Formula & Space group & System & Theory & Remark & Surface formation energy [J/m²] \\
\hline
CdHg$_{4}$STe$_{4}$ & No. 44 & (100) facet, film thickness 4.5 Å & PET-OMat-S (machine-learned potential) & - & 0.09 \\
PdAgZn$_{2}$ & No. 225 & (110) facet, film thickness 4.3 Å & TM & doubtful: it includes the strain energy of another functional's geometry & 1.40 \\
Mn$_{3}$Ga$_{4}$ & No. 166 & (10-11) facet, film thickness 7.1 Å & r2SCAN & - & 1.10 \\
Sr3AuIn3Ge2 & P-62m & (10-10) surface, 13.0 Å film & vdW-DF3-opt2 & doubtful: it includes the strain energy of another functional's geometry & 0.84 \\
PtPd2Au & C2/m & (11-20) surface, 5.6 Å film & EAM (force field) & - & 1.78 \\
Ti2V3Si4 & P21/c & (010) surface, 12.8 Å film & PET-OMat-S (machine-learned potential) & - & 2.42 \\
ZnO (zinc monoxide) & No. 87 & (110) facet, film thickness 11.6 Å & HSE06 & - & 0.50 \\
La2Pd2SiAs & P-6m2 & (11-20) surface, 4.3 Å film & optPBE-vdW & doubtful: it includes the strain energy of another functional's geometry & 1.23 \\
Hf$_{2}$ZrC$_{2}$N & No. 164 & (11-20) facet, film thickness 8.1 Å & HSE06 & doubtful: it includes the strain energy of another functional's geometry & 3.54 \\
Sc$_{2}$Ru$_{3}$Al & No. 65 & (010) facet, film thickness 13.1 Å & r2SCAN+SOC & - & 2.02 \\
Cs$_{2}$BiF$_{6}$ & No. 164 & (10-10) facet, film thickness 11.2 Å & LDA & doubtful: it includes the strain energy of another functional's geometry & 0.22 \\
GdFe$_{2}$B$_{2}$ & No. 139 & (101) facet, film thickness 10.0 Å & HSEsol & doubtful: it includes the strain energy of another functional's geometry & 2.33 \\